Computed values

At the r²SCAN level, Rh$_{10}$SnPb (Cmmm, no. 65) (1/1 superlattice) shows a mean distance from Pb to its 12 nearest neighbours of 2.814 Å.